{"compound": "O vacancy near the interface of HfO2/SiO2 on the (110) surface of Si", "system": "SiO2 side of interface 1 between the upper Si(110) surface and amorphous SiO2, depth 2.5 Å, site coordinated to 2 Si", "method": "DFT (r2SCAN)", "remark": "one site in one model; not converged with the cell's size; the same calculation in HSE06 missed its lab check", "effective correlation energy U_eff at charge state +1 [eV]": -3.19}
{"compound": "O_i in a-In-Ga-Zn-O (In:Ga:Zn = 2:3:1)", "system": "site forming a peroxide O–O dimer in charge state 0, first O bound to In (2.10 Å) and In (2.13 Å), second to Ga (1.91 Å) and In (2.33 Å)", "method": "hybrid DFT (HSE06)", "remark": "a learned potential made the glass; not checked against measurements, and a related check on crystals missed; a single hole may be bound too weakly; one site in one model; a lower form of another sort isn't counted", "effective electron correlation energy (U) [eV]": -0.92}
{"compound": "H interstitial near the amorphous HfO2/amorphous Al2O3 interface", "system": "4.5 Å inside a-HfO2 from interface 2, coordinated by 1 O (q = +1) or 2 Hf (q = -1)", "method": "TASK", "remark": "one site in one model; the H stays a proton, with its electrons on the stack's own atoms; not converged with the cell's size; the same calculation in HSE06 missed its lab check", "effective correlation energy U_eff at charge state 0 [eV]": -3.38}
{"compound": "O_i in amorphous InGaZnO4 with a low mass density of 5.24 g/cm³", "system": "site forming a peroxide O–O dimer in charge state 0, first O bound to In (2.18 Å) and In (2.21 Å), second to Ga (1.96 Å) and In (2.22 Å)", "method": "HISS", "remark": "a learned potential made the glass; not checked against measurements, and a related check on crystals missed; a single hole may be bound too weakly; one site in one model; a lower form of another sort isn't counted", "effective electron correlation energy (U) [eV]": -1.46}
{"compound": "self-trapped hole center in the peroxide configuration (q = +2) in amorphous In-Ga-Zn oxide (3:1:2 cation ratio)", "system": "on atoms within a few Å of an O site at the top of the valence band, originally bonded to Ga at 1.86 Å, Zn at 1.98 Å, Zn at 2.16 Å, In at 2.21 Å", "method": "HISS", "remark": "a learned potential made the glass; not checked against measurements, and a related check on crystals missed; a single hole may be bound too weakly; one site in one model", "effective electron correlation energy (U) [eV]": -0.38}
{"compound": "(O2)_i in amorphous In–Ga–Zn–O (In:Ga:Zn = 1:2:1)", "system": "site bordering a void, geometry at charge 0: spin-triplet O2, one O without metal bonds, the other with d(O–Zn) = 2.32 Å", "method": "DFT (r2SCAN)", "remark": "a learned potential made the glass; not checked against measurements, and a related check on crystals missed; one site in one model", "effective electron correlation energy (U) [eV]": 0.31}
{"compound": "oxygen vacancy near the a-Al2O3/a-InGaZn4O7 interface", "system": "at a depth of 5.0 Å in amorphous InGaZn4O7 from interface 2, with 1 Ga, 3 In and 1 Zn nearest neighbors", "method": "hybrid DFT (HSE06)", "remark": "one site in one model; not converged with the cell's size; a lower structure may be missing; this method missed its lab check", "effective correlation energy U_eff at charge state +1 [eV]": -0.19}
{"compound": "oxygen vacancy near the a-Al2O3/a-In3GaZn2O8 interface", "system": "at a depth of 5.4 Å in amorphous In3GaZn2O8 from interface 1, with 3 In and 1 Zn nearest neighbors", "method": "HISS", "remark": "one site in one model; a nearby site is lower; a lower state of another sort isn't counted; not converged with the cell's size; a charge may be bound only by the small cell; a lower structure may be missing; the same calculation in HSE06 missed its lab check", "effective correlation energy U_eff at charge state +1 [eV]": -0.46}
{"compound": "an interstitial O2 molecule in amorphous Ga-Zn oxide (Ga:Zn = 1:1)", "system": "at a site beside a void where it rests at charge 0 as a triplet O2 molecule, with O bonded to no metal, and O bonded to no metal", "method": "HSE06 (relaxed in HSE06)", "remark": "a learned potential made the glass; not checked against measurements, and a related check on crystals missed; one site in one model", "effective electron correlation energy (U) [eV]": 0.17}
{"compound": "a Si dangling bond (backed by three O) near the interface of SiO2 on Si(001) under 1.5% biaxial compression", "system": "3.3 Å into the amorphous SiO2 from interface 2", "method": "TASK", "remark": "one site in one model; the same calculation in HSE06 missed its lab check", "effective correlation energy U_eff at charge state 0 [eV]": 1.81}
{"compound": "O_i in a-In-Ga-Zn-O (In:Ga:Zn = 1:4:1)", "system": "at a site where it rests at charge 0 as a peroxide ion, with O bonded to Ga at 2.03 Å, Ga at 2.10 Å, and O bonded to Zn at 2.03 Å, In at 2.17 Å, In at 2.25 Å", "method": "HISS", "remark": "a learned potential made the glass; not checked against measurements, and a related check on crystals missed; a single hole may be bound too weakly; one site in one model", "effective electron correlation energy (U) [eV]": -0.74}
{"compound": "interstitial H near the Al2O3/Al0.25Ga0.75N(0001) interface", "system": "5.0 Å into the Al0.25Ga0.75N from interface 2, the N face, (000-1), of Al0.25Ga0.75N against Al2O3, bonded to 1 Ga + 1 N at charge +1, bonded to 1 Al + 2 Ga at charge -1", "method": "hybrid DFT (HSE06)", "remark": "one site in one model; this method missed its lab check", "effective correlation energy U_eff at charge state 0 [eV]": -1.69}
{"compound": "N_O in a-Ga2O3", "system": "O site, d(O–Ga) = 1.86, 1.94, 2.05, 2.08 Å in the pristine structure", "method": "hybrid DFT (HSE06)", "remark": "a learned potential made the glass; not checked against measurements, and a related check on crystals missed; a single hole may be bound too weakly; one site in one model", "effective electron correlation energy (U) [eV]": -0.55}
{"compound": "interstitial H near the interface of nitrided SiO2 on 4H-SiC(11-20)", "system": "3.8 Å into the amorphous SiO2 from interface 2, bonded to 1 N at charge +1, bonded to 1 Si at charge -1", "method": "DFT (r2SCAN)", "remark": "one site in one model; its depth differs with its charge; the same calculation in HSE06 missed its lab check", "effective correlation energy U_eff at charge state 0 [eV]": -2.70}
{"compound": "interstitial O in amorphous In-Ga oxide (In:Ga = 1:5)", "system": "at a site where it rests at charge 0 as a peroxide ion, with O bonded to Ga at 1.88 Å, In at 2.13 Å, and O bonded to Ga at 1.96 Å, Ga at 1.98 Å", "method": "HSE06 (relaxed in HSE06)", "remark": "a learned potential made the glass; not checked against measurements, and a related check on crystals missed; one site in one model", "effective electron correlation energy (U) [eV]": -0.26}
{"compound": "holes self-trapped as a peroxide in the +2 charge state in amorphous indium gallium oxide (In:Ga atomic ratio 2:1)", "system": "on atoms no more than a few Å from an O site at the VB top that originally had one Ga–O bond of 1.81 Å and In–O bonds of 2.08 and 2.14 Å", "method": "DFT (r2SCAN)", "remark": "a learned potential made the glass; not checked against measurements, and a related check on crystals missed; a single hole may be bound too weakly; one site in one model", "effective electron correlation energy (U) [eV]": -0.66}
{"compound": "Si₂Ge≡Ge• centre near the SiO2/relaxed Si0.25Ge0.75(001) interface", "system": "1.4 Å deep in Si0.25Ge0.75, measured from interface 1", "method": "hybrid DFT (HSE06)", "remark": "one site in one model; this method failed its lab check on Si and SiC", "effective correlation energy U_eff at charge state 0 [eV]": 0.55}
{"compound": "O_i defect in amorphous In-Ga oxide, cation ratio In:Ga = 1:1", "system": "at a site where it rests at charge 0 as a peroxide ion, with O bonded to Ga at 1.95 Å, and O bonded to Ga at 1.92 Å, Ga at 1.96 Å", "method": "DD-PBE0", "remark": "a learned potential made the glass; not checked against measurements, and a related check on crystals missed; a single hole may be bound too weakly; one site in one model", "effective electron correlation energy (U) [eV]": -0.17}
{"compound": "N vacancy near the interface of Si3N4 deposited on the polar faces of GaN", "system": "N-face (000-1) GaN/a-Si3N4 interface 2, site 4.0 Å into the Si3N4, bonded to 3 Si", "method": "hybrid DFT (HSE06)", "remark": "one site in one model; the defect moves or rebonds away from this site; this method missed its lab check", "effective correlation energy U_eff at charge state 0 [eV]": -1.08}
{"compound": "N on O's site in amorphous In-Ga oxide (In:Ga = 3:1)", "system": "at an O site originally bonded to Ga at 1.93 Å, Ga at 1.93 Å, In at 2.13 Å", "method": "DD-PBE0", "remark": "a learned potential made the glass; not checked against measurements, and a related check on crystals missed; a single hole may be bound too weakly; one site in one model", "effective electron correlation energy (U) [eV]": -0.53}
{"compound": "a-InGaZnO (In:Ga:Zn = 1:3:2) with one O atom replaced by N", "system": "O site coordinated by two Ga (1.84, 2.01 Å) and two Zn (1.98, 2.16 Å) in the pristine host", "method": "HSE06 (relaxed in HSE06)", "remark": "a learned potential made the glass; not checked against measurements, and a related check on crystals missed; one site in one model", "effective electron correlation energy (U) [eV]": -0.77}
{"compound": "near-interface Ge dangling bond with three Ge back-bonds at GeO2/Ge(001) in model 2", "system": "2.3 angstroms inside the germanium from interface 1", "method": "HISS", "remark": "one site in one model; the same calculation in HSE06 failed its lab check on Si and SiC", "effective correlation energy U_eff at charge state 0 [eV]": 0.41}
{"compound": "interstitial O2 molecule in a-InZnO with In:Zn = 2:1", "system": "cavity-adjacent position occupied in the 0 charge state by spin-triplet O2, both O atoms uncoordinated by metal", "method": "DFT (r2SCAN)", "remark": "a learned potential made the glass; not checked against measurements, and a related check on crystals missed; one site in one model", "effective electron correlation energy (U) [eV]": 0.38}
{"compound": "O vacancy near the interface of Hf0.5Zr0.5O2/SiO2 on the (001) surface of Si", "system": "0.4 Å into the amorphous SiO2 from interface 3, the second interface of SiO2 with Hf0.5Zr0.5O2, at a site bonded to 1 Hf + 1 Si + 1 Zr", "method": "DFT (r2SCAN)", "remark": "one site in one model; not converged with the cell's size; the same calculation in HSE06 missed its lab check", "effective correlation energy U_eff at charge state +1 [eV]": -1.91}
{"compound": "N(Si)2(Ga) dangling-bond defect near the interfaces of Si3N4 with the polar faces of Al0.25Ga0.75N", "system": "1.1 Å into the amorphous Si3N4 from interface 1, the metal face, (0001), of Al0.25Ga0.75N against Si3N4", "method": "hybrid DFT (HSE06)", "remark": "one site in one model; this method missed its lab check", "effective correlation energy U_eff at charge state 0 [eV]": 0.23}
{"compound": "(O2)_i in amorphous In–Ga–Zn–O (In:Ga:Zn = 1:1:4)", "system": "in the configuration beside a void that for defect charge 0 is triplet-state O2, one oxygen atom having a 2.44 Å bond to zinc and the other no bond to a metal", "method": "HSE06 (relaxed in HSE06)", "remark": "a learned potential made the glass; not checked against measurements, and a related check on crystals missed; one site in one model", "effective electron correlation energy (U) [eV]": 0.70}
{"compound": "H_i near the SiO2/Si0.75Ge0.25(110) interface, Si0.75Ge0.25 strained to Si", "system": "5.2 Å inside a-SiO2 from interface 2, coordinated by 1 O (q = +1) or 1 Si (q = -1)", "method": "hybrid DFT (HSE06)", "remark": "one site in one model; this method missed its lab check", "effective correlation energy U_eff at charge state 0 [eV]": -1.12}
{"compound": "interstitial O near the interface of amorphous Al2O3 on amorphous InGaZnO4", "system": "5.3 Å into the amorphous InGaZnO4 from interface 2, bonded to 1 Ga + 1 O + 1 Zn at charge +2, bonded to 1 Ga + 2 In at charge -2", "method": "DFT (r2SCAN)", "remark": "one site in one model; not converged with the cell's size; its depth differs with its charge; the same calculation in HSE06 missed its lab check", "effective correlation energy U_eff at charge state -1 [eV]": -0.40}
{"compound": "O vacancy near the interface of orthorhombic Hf0.5Zr0.5O2(100) on amorphous SiO2", "system": "3.0 Å into orthorhombic Hf0.5Zr0.5O2 from interface 1, site bonded to 2 Hf + 2 Zr", "method": "hybrid DFT (HSE06)", "remark": "one site in one model; a nearby site is lower; a lower state of another sort isn't counted; this method missed its lab check", "effective correlation energy U_eff at charge state +1 [eV]": 0.08}
{"compound": "a-InGaZnO (In:Ga:Zn = 3:2:1) with one O atom replaced by N", "system": "fourfold-coordinated O site, originally 1.89 Å from Ga, 1.94 Å from Zn, 2.18 and 2.49 Å from two In", "method": "HSE06 (relaxed in HSE06)", "remark": "a learned potential made the glass; not checked against measurements, and a related check on crystals missed; one site in one model", "effective electron correlation energy (U) [eV]": 0.00}
{"compound": "N-for-O substitution in amorphous In-Zn oxide with 1 In to every 5 Zn", "system": "oxygen site, original nearest neighbors: Zn 1.94 Å, In 2.09 Å, In 2.25 Å", "method": "DFT (r2SCAN)", "remark": "a learned potential made the glass; not checked against measurements, and a related check on crystals missed; a single hole may be bound too weakly; one site in one model; may include the glass's own relaxation", "effective electron correlation energy (U) [eV]": -0.36}
{"compound": "O_i in a-In-Ga-Zn-O (In:Ga:Zn = 3:1:1)", "system": "at a site where it rests at charge 0 as a peroxide ion, with O bonded to Zn at 2.01 Å, Zn at 2.01 Å, Zn at 2.09 Å, and O bonded to Zn at 1.95 Å, In at 2.42 Å, Zn at 2.46 Å", "method": "HSE06 (relaxed in HSE06)", "remark": "a learned potential made the glass; not checked against measurements, and a related check on crystals missed; one site in one model", "effective electron correlation energy (U) [eV]": -0.80}